Calculated properties

formula & symmetry & case & theory & remark & result \\
\hline
Hf$_2$Zr$_3$BN$_4$ & C2/m & - & PET-MAD-S 1.6 (machine-learned potential) & - & bulk modulus B$_0$ 212 GPa \\
In$_2$Ga$_4$As$_3$Sb$_3$ & P31m & Cd$_{In}$, 1 in 6 & GAM & doubtful: it includes the strain energy of another functional's geometry & energy of substitution 0.5 eV \\
V$_2$CdBr$_6$ & - & Ti$_{V}$ in a sheet, 1 in 10 & HSE06 & - & theoretical largest gap near E$_F$ 2.589 eV; theoretical energy of the lowest unoccupied state relative to the highest occupied state 2.589 eV; total spin magnetic moment of the cell 29 μ_B; maximum local spin moment 2.736 μ_B \\
elpasolite-type Cs$_2$NaAlF$_6$ & - & (110) facet, 9.1 Å film & r²SCAN & - & ionisation energy 7.5 eV \\
MgTe$_2$ & Pnnm & (010) facet, 10.6 Å film & HISS+SOC & doubtful: it includes the strain energy of another functional's geometry & γ$_{surf}$ 0.3 J/m2 \\
Cu2CdGeSe2Te2 & Fmm2 & Br substituting for Te, 1 in 8 & MACE-MPA-0 (machine-learned potential) & - & energy of substitution -0.3 eV \\
Ga$_4$AsSb$_3$ & P-4m2 & neutral V$_{As}$, 32-atom cell, from the pure elements & r²SCAN & - & energy of formation 3.4 eV \\
ScPtPdIn & F-43m & (110) facet, 9.2 Å film & HSE06 & doubtful & density of states within about 0.2 eV of the Fermi energy 0.356 states/eV per atom \\
CoNi3Cu2 & Pmn21 & (100) surface, 4.9 Å film & r²SCAN & - & γ$_{surf}$ 2.2 J/m2 \\
LuO2 & C2/m & (010) surface, 5.3 Å film & HSE06 & - & γ$_{surf}$ 1.5 J/m2 \\
B$_7$N$_4$P$_3$ & Cm & freestanding sheet, 1 layer & r²SCAN & doubtful: it includes the strain energy of another functional's geometry & formation energy from the elements -0.4 eV/atom \\
Hf$_5$TaC$_2$ & P3m1 & neutral O$_{i}$, 32-atom cell, from the pure elements & r²SCAN & doubtful & energy of formation -6.2 eV \\
L12 TaCo$_3$ & Pm-3m & Ag$_{Co}$, 1 in 24 & HSE06 & doubtful: it includes the strain energy of another functional's geometry & energy of substitution 1.7 eV \\
Cr$_2$WMoN$_4$ & P-6m2 & (11-20) facet, 7.0 Å film & PBEsol & doubtful & work function φ 4.3 eV \\
MgZr$_2$Sn & I4/mmm & (100) facet, 8.6 Å film & MACE-MPA-0 (machine-learned potential) & - & γ$_{surf}$ 1.3 J/m2 \\
Ge$_4$TeSe$_3$ & R-3m & - & HSE06 & doubtful: it includes the strain energy of another functional's geometry & formation energy from the elements -0.2 eV/atom \\
Mo3Ru & Pm-3n & - & HSE06 & - & density of states within about 0.4 eV of the Fermi energy 0.838 states/eV per atom \\
Ca$_2$Ir$_2$Ni & Immm & (100) facet, 8.7 Å film & LDA & - & work function φ 2.9 eV \\
Nb$_4$Pd$_5$ & I4/mmm & neutral V$_{Pd}$ (next to 6 Nb and 6 Pd), 27-atom cell & r2SCAN+SOC & - & density of states within about 0.4 eV of the Fermi energy 0.784 states/eV per atom \\
Pd$_5$Au & C2/m & neutral C$_{i}$, 36-atom cell & r²SCAN & - & density of states within about 0.4 eV of the Fermi energy 1.297 states/eV per atom \\
Ti$_2$ZrMoSe$_3$S$_5$ & Cm & - & r2SCAN+rVV10 & - & average distance between Se and its 3 nearest neighbours 2.572 Å; average distance between S and its 3 nearest neighbours 2.475 Å \\
Ag$_7$Sn$_3$ & C2/m & - & HSE06 & - & theoretical energy band gap 0.0 eV \\
SrLa5In4 & P4/mmm & - & PBEsol & - & formation energy from the elements -0.4 eV/atom \\
Ga4AlP2Sb3 & R3m & Cd substituting for Ga (site 3 of 4), 1 in 16 & PBEsol & - & energy of substitution 0.3 eV \\